Simulation summary

## gas-phase reaction WF6 + SiH(OSiH3)3 → WHF5 + SiF(OSiH3)3, second reactant: a molecular model of a hydride; surface modeled: silica
transition-state theory with Eckart tunneling on r²SCAN-D4//ωB97X-D3(BJ) results
remark: not checked against measurements
log₁₀[k_∞(100 °C)/(cm³ molec⁻¹ s⁻¹)]: -27.3
log₁₀[k_∞(200 °C)/(cm³ molec⁻¹ s⁻¹)]: -24.7
log₁₀[k_∞(300 °C)/(cm³ molec⁻¹ s⁻¹)]: -23.0
log₁₀[k_∞(400 °C)/(cm³ molec⁻¹ s⁻¹)]: -21.8

## Al₂Cu (#140), unsupported Ø 0.62 nm nanowire with [110] axial orientation, made, modeled as a periodic Al₁₂Cu₆ cell of 18 atoms
r2SCAN results
remark: magnetic here, unlike the bulk, perhaps spuriously; another spin state competes
largest local magnetic moment on any atom: 0.02 Bohr magnetons
lowest signed atom-resolved magnetic moment (positive along the largest moment): 0.00 Bohr magnetons
signed sum of atomic magnetic moments in the 18-atom cell: 0.18 Bohr magnetons

## Si substituting for Ni at the Σ3 (112)[1-10] symmetric tilt grain boundary in CsCl-type NiAl, one solute atom per 0.80 nm²
PBEsol results
remark: not checked against measurements
segregation energy at the most stable site, relative to a substitutional site in bulk NiAl (negative = favorable segregation): -0.58 eV

## zinc-blende InP (F-43m), B on In's site, neutral
r2SCAN results
off-center displacement of B: 0.01 angstrom